PBEsol on HSE06 geometries predicts that the (V_N–Mg_B) defect complex in cubic boron nitride (charge -1, spin 1/2, about Cs symmetry, nucleus: N with 4 B at 1.55 to 1.57 Å, 3.85 Å from the atom with the most spin, mean of 2 alike) has a ¹⁴N isotropic hyperfine coupling constant of 3.57 MHz, a dipolar hyperfine coupling T of ¹⁴N (A∥ = A_iso + 2T) of 0.37 MHz, a ¹⁴N nuclear quadrupole coupling constant of -0.12 MHz and a Voronoi spin population of the atom of 0.006 electrons.
DD-PBE0 on HSE06 geometries predicts that the (Zn_Al–Ga_Al) defect complex in wurtzite aluminum nitride (charge +1, spin 1, about Cs symmetry, nucleus: N with 3 Al at 1.91 Å and 1 Zn at 2.15 Å, with the most spin) has a ¹⁴N isotropic hyperfine coupling constant of 7.16 MHz, a dipolar hyperfine coupling T of ¹⁴N (A∥ = A_iso + 2T) of 13.3 MHz, a ¹⁴N nuclear quadrupole coupling constant of 5.06 MHz and a Voronoi spin population of the atom of 0.567 electrons.
DFT-HSE06 predicts that Fe on Ga's site next to Mg on Ga's site in wurtzite GaN (P63mc) (charge 0, spin 2, about Cs symmetry, nucleus: N with 1 Fe at 1.93 Å and 3 Ga at 1.96 to 1.98 Å, 1.93 Å from the atom with the most spin) has a ¹⁴N isotropic hyperfine coupling constant of 6.24 MHz, a dipolar hyperfine coupling T of ¹⁴N (A∥ = A_iso + 2T) of 1.41 MHz, a Voronoi spin population of the atom of 0.143 electrons, a PAW-sphere s spin population of the atom of 0.009 electrons and a p-projected spin magnetization within the atom's PAW sphere of 0.085 electrons.
r²SCAN on HSE06 geometries gives Pd_Si in β-silicon nitride (charge -1, spin 3/2, about Cs symmetry, nucleus: N with 2 Si at 1.68 Å and 1 Pd at 1.95 Å, 1.95 Å from the atom with the most spin) (remark: the ground state is unsure; in a test radical the isotropic part was over 25% off the all-electron value) a ¹⁴N isotropic hyperfine coupling constant of 15.2 MHz and a dipolar hyperfine coupling T of ¹⁴N (A∥ = A_iso + 2T) of -3.21 MHz.